formula, symmetry, system, method, remark, result
(2×1)-reconstructed Si(100) surface with each dimer atom capped by one F, -, "C atom (in CH3; bonded to 3 H, and to Si of the surface) of reacted AlMe3 (split into C2H6AlF (with F from the slab, on F) and CH3 (on Si)), adsorption density 0.85 nm⁻²", PBEsol ΔSCF on r2SCAN+rVV10 geometries, "its lab check passed, but had no case like this; other products may be lower", BE(C 1s) relative to E_vac of the surface prior to adsorption (single-line experimental calibration) 289.93 eV
an isolated pair of neutral Co and Br atoms, -, lowest electronic state found, scalar-relativistic r2SCAN, -, gap from the lowest to the next electron configuration found with the atoms 1.3 Å apart 0.66 eV; gap from the lowest to the next electron configuration found with the atoms 1.4 Å apart 0.29 eV; gap from the lowest to the next electron configuration found with the atoms 1.5 Å apart 0.03 eV; gap from the lowest to the next electron configuration found with the atoms 1.6 Å apart 0.15 eV; gap from the lowest to the next electron configuration found with the atoms 1.8 Å apart 0.21 eV; gap from the lowest to the next electron configuration found with the atoms 2 Å apart 0.24 eV
"methylated amorphous SiO2 (a model of SiOCH), with 2.8 Si-CH3 and 1.4 OH per nm², carrying the product of O-H* + MoO2Br2 → O-MoO2Br* + HBr", -, "reaction MoO2Br* + H2 → MoHO2* + HBr, 1.45 nm² cell, gas at 10 Pa", transition-state theory on ωB97M-V//r2SCAN+rVV10, not checked against measurements; one patch of a glass that a learned potential made; the slab may have a lower form, "log10(r_net / s⁻¹) per site at 150 °C, competing reactions neglected -15.5; log10(r_net / s⁻¹) per site at 250 °C, competing reactions neglected -12.0; log10(r_net / s⁻¹) per site at 350 °C, competing reactions neglected -9.7; log10(r_net / s⁻¹) per site at 450 °C, competing reactions neglected -8.0"
Ta4N3, "I4/mmm, No. 139", "vacancy-mediated migration of Ni, ordered alloy, substitutional on Ta sites and paired with V_Ta, chemical-potential limits at the pure elements or where vacancies form spontaneously, no competing phases considered", PBEsol on r2SCAN geometries, the same calculation in r2SCAN missed its lab check; diffusion in real samples may be far faster, "activation energy of diffusion with equilibrium vacancies, Ta-rich 4.74 eV; activation energy of diffusion with equilibrium vacancies, N-rich 3.73 eV"
ZrI2, Pmn21, -, optB88-vdW//rev-vdW-DF2, not checked against measurements, "heat of formation at 298 K from solid zirconium and I2 gas at 1 bar, with harmonic phonons -1.224 eV per atom"
the reaction NbBr3* → NbBr2* + Br* on Si-terminated NbSi2(10-12), -, -, optB88-vdW//rev-vdW-DF2, this method puts whole depositions too far uphill; the surface itself rearranges, reaction energy with each species adsorbed separately -0.11 eV
monoclinic HfO2, "P2_1/c, No. 14", "C_O-N_O associate, charge +3, at a 3-fold site of O, C1 symmetry, local vibrational mode: the only one, mainly a stretch of N-C", r2SCAN, "its lab check passed, but had no case like this", wave number within the harmonic approximation 2067 cm^-1; harmonic LVM frequency (defect nitrogen as ¹⁵N instead of ¹⁴N) 2035 cm^-1; harmonic frequency with ¹³C substituted for ¹²C at the defect C atom 2023 cm^-1
"a-SiCN:H (39 at.% H, Si36N22C28H54)", -, "reaction Si-N + H2O → Si-OH + H-N of one molecule with one Si-N bond, one bond picked for low TS energy, r = 1.75 Å, attacked Si coordination: 1 H + 3 N, leaving N coordination: 3 Si (113°, 122° to the bond)", r2SCAN on r2SCAN+rVV10 geometries, not checked against measurements; the glass is a bond-switching model, energy of the unreacted molecule adjacent to the bond vs. the isolated molecule and guest-free glass -0.22 eV
chlorine incorporated in place of oxygen in an amorphous In-Zn-O network (In-to-Zn ratio of 2 to 1), -, "on the site of a host O formerly bound to In (2.07 Å), In (2.15 Å), In (2.23 Å) and In (2.52 Å)", HSE06 (relaxed in HSE06), a learned potential made the glass; not checked against measurements; one site in one model; includes a lasting rearrangement of the glass, "energy of the oxygen vacancy filling reaction with half a molecule of Cl2 (defect charge 0 unfilled and +1 filled, Fermi level at the conduction band minimum, negative if favoured) -1.74 eV; energy of the oxygen vacancy filling reaction with half a molecule of Cl2 (defect charge +2 unfilled and +1 filled, Fermi level at the conduction band minimum, negative if favoured) -2.03 eV"
BN, F-43m, C on N's site, HSE06, not checked against measurements, photoluminescence linewidth at 300 K for recombination of a conduction-band electron with the defect in charge state 0 0.73 eV
4H-SiC(0001) with single-bilayer steps and hydrogen passivation everywhere but the reaction site, -, "reaction GeH4(g) → GeH3* + H* (dissociative adsorption; GeH3 goes to the C atom and H to the Si atom) at an atom of a step's edge and a top atom bonded to it (bare C and bare Si), periodic surface cell, 2.62 nm²", RPBE//r2SCAN+rVV10, not checked against measurements, "E_ads of the unreacted molecule (negative = bound) -0.03 eV; energy change on going from the separated reactants to the product -1.59 eV; energy of reaction from isolated reactants to product, at the best site identified -2.42 eV"
interstitial N at the asymmetric 52.2° grain boundary (3 -4 0)/(2 -11 10) (Σ75) in fcc Cu, -, "site ranked 64 of 90 from the most stable by a learned potential, 1.04 solute atoms per nm²", RPBE, not checked against measurements, segregation energy vs. lowest-energy bulk site in Cu (E_seg < 0: bound) -0.21 eV
decomposition of CH2OH* to CH2* + OH* on the Si-terminated (10-11) facet of hexagonal-phase MoSi2, -, -, rev-vdW-DF2, -, stretched C-O bond length in the TS geometry (bond breaking) 1.93 Å; magnitude of the imaginary frequency at the transition state in the rigid-slab approximation 410 cm^-1; net atomic Bader charges summed over the adsorbate in the transition state -1.08 e; E_ZPE(TS) − E_ZPE(IS) -0.09 eV
*Al(N(CH3)2)3I → *Al(N(CH3)2)3 + *I over θ-CuAl2(001) (Al-terminated), -, -, optB88-vdW//rev-vdW-DF2, this method puts whole depositions too far uphill, reaction energy with each species adsorbed separately 0.16 eV
"CH3NH2(a) → CH3NH(a) + H(a) on the Si-terminated (111) face of TiSi2, Strukturbericht C54", -, -, optB88-vdW//rev-vdW-DF2, not checked against measurements, reaction energy with each species adsorbed separately -0.35 eV
clean RuAl(110) slab, -, "F atom (bonded to Al and Ru of the surface) of reacted SiF4 (split into F3Si (on Ru) and F (on Al and Ru)), adsorption density 1.00 nm⁻²", PBEsol ΔSCF on r2SCAN+rVV10 geometries, "its lab check passed, but had no case like this; other products may be lower", "F 1s BE (vs. EF, one-point calibration to experiment) 684.30 eV"
SiHI adsorbed on the Si-terminated Mo3Si(110) surface, -, -, r2SCAN+rVV10//rev-vdW-DF2, the same calculation in rev-vdW-DF2 missed its lab check, "ΔE_form with SiH4, HI and H2 gases as the energy reference -1.92 eV"
pristine am-InGaZnO4 surface, -, "C atom (bonded to 3 H and N; C-N 1.47 Å) of intact adsorbed Sn(NMe2)4, adsorption density 0.86 nm⁻²", PBEsol ΔSCF on r2SCAN+rVV10 geometries, "its lab check passed, but had no case like this; one small patch, and a learned potential made the glass", BE(C 1s) relative to E_vac of the surface prior to adsorption (single-line experimental calibration) 291.53 eV
TiAl, "P4/mmm, No. 123", "substrate-free layer, 0.7 nm thick, parallel to the (110) plane, indices of the four-atom cell, 5 atomic layers, both faces Al-terminated, 300 K, current along [1-10]", r2SCAN, "not checked against measurements; magnetic here, unlike the bulk, perhaps spuriously; functionals differ widely on its moments", "ballistic conductance per unit width G/W 6.74 G₀/nm; ballistic conductance per unit cross-sectional area 0.743 ×10¹⁵ S/m²; bulk-normalized ballistic conductance per area 0.883; conductivity ratio σ/σ_bulk assuming equal, constant relaxation times 1.04; ratio of majority-spin to total ballistic conductance 50 %"
Al3Sc, "Pm-3m, No. 221", "vacancy-mediated migration of In, replacing aluminum, with an aluminum-site vacancy as its partner", RPBE on r2SCAN geometries, not checked against measurements, impurity–vacancy binding energy (positive if attractive) 0.17 eV
"SiGe:Sb (F-43m, [Sb] = 1.5×10²¹ cm⁻³, 6.25% of the Si sublattice)", -, "atomically ordered alloy, neutral dopants on a regular lattice, r2SCAN cell of the dopant-free crystal, SOC off", HSE06 on r2SCAN geometries, not checked against measurements, n/ND 1; calculated EC − EV of the undoped host 1.091 eV
amorphous Si3N4 with 4.3 NH2 and 4.3 NH per nm², -, "reaction N-H* + MoCl5 → N-MoCl4* + HCl, 1.16 nm² cell", rev-vdW-DF2//r2SCAN+rVV10, not checked against measurements; its edge-sharing tetrahedra may be unusually reactive; one patch of a glass that a learned potential made; the adsorbed by-product has given its proton to another atom; the slab has a lower form, "reaction energy before product desorption, relative to the separated reactants -0.93 eV; byproduct desorption energy, E_des 0.38 eV"
α-GeTe, R3m, "Ni on Ge's site, with the pure elements as reservoirs", rev-vdW-DF2 with HSE06 band edges, not checked against measurements, defect formation energy with EF halfway between the VBM and CBM 0.35 eV; most stable charge state with the Fermi level at midgap -2 e
CH3N(CH3)NH on N/Ti-terminated TiN(100), -, -, RPBE//rev-vdW-DF2, the same calculation in rev-vdW-DF2 missed its lab check, "ΔE_form with CH4, NH3 and H2 gases as the energy reference 3.81 eV"
monoclinic P21/c HfO2 doped with 3.12% Te on the cation sites, -, "0 GPa, Hf31TeO64 quasirandom supercell, single configuration", r2SCAN+rVV10, not checked against measurements, "Hill average of the bulk modulus, KH 196 GPa; Hill-averaged shear modulus 101 GPa"
the gas-phase dissociative electron attachment e⁻ + In(CF3)2 → In(CF3) + CF3⁻, -, -, B2GP-PLYP-D3(BJ)//ωB97X-D3(BJ), not checked against measurements, thermodynamic energy threshold E_thr at 0 K -0.92 eV
wurtzite ZnO, -, "In_Zn-V_Zn associate, charge +1, spin 1, about Cs symmetry, nucleus: O with 3 Zn at 2.00 to 2.02 Å, with the most spin, mean of 2 alike", HSE06, -, PAW-sphere p spin population of the atom 0.689 electrons
layer of adsorbed C2H5C5H4 on a Ru(10-15) slab, -, cell cross-section 1.35 nm^2, rev-vdW-DF2, -, "work function at a coverage of 0.7 per nm² 4.26 eV; mean Bader partial charge summed over each adsorbate, at 0.7 adsorbates per square nanometer -0.34 e; work function at a coverage of 1.5 per nm² 3.87 eV; mean Bader partial charge summed over each adsorbate, at 1.5 adsorbates per square nanometer -0.35 e; work function at a coverage of 2.2 per nm² 3.68 eV; mean Bader partial charge summed over each adsorbate, at 2.2 adsorbates per square nanometer -0.37 e"
tetragonal P4mm PbZr0.5Ti0.5O3(001) ferroelectric capacitor with Pt(001) electrodes under short-circuit boundary conditions, -, "17 cation planes thick, ending in (Zr,Ti)O2, ordered alloy, fcc Pt strained to fit the film, abrupt single-domain model", PBEsol on r2SCAN+rVV10 geometries, the same calculation in r2SCAN+rVV10 missed its lab check; includes any change in the interface's bonding, electron barrier with polarization pointing away from the electrode minus that with it pointing toward the electrode 0.40 eV
SiO2 over Si3N4, -, N atom (bonded to 2 Si at 1.62 to 1.65 Å with an angle of 140°; 3.2 Å from the defect's centre; 2.5 Å into the amorphous Si3N4 from the interface) at a Si dangling bond (backed by two N and one O) (charge -1; 0.2 Å into the amorphous Si3N4 from the interface) in a stack, HSE06 ΔSCF, atoms' shifts narrowly missed their lab check; one small model of the interface, N 1s CLS vs. mean BE inside defect-free a-Si3N4 -2.38 eV
ferroelectric LiTaO3, "R3c, No. 161", point defect In_Li, DD-RSH-CAM, a further charge may be stable, upper limit of the stable charge-state range 2 e; lowest stable charge state q 0.00 e
ZrNi2Al5, I4/mmm, r2SCAN structure, PBEsol, -, "(ρ₀λ)_a, constant mean free path 13.3 ×10⁻¹⁶ Ω m²; (ρ₀λ)_c, constant mean free path 32.7 ×10⁻¹⁶ Ω m²; product of bulk resistivity and electron mean free path ρ0λ (constant λ, conductivity averaged over directions) 16.6 ×10⁻¹⁶ Ω m²"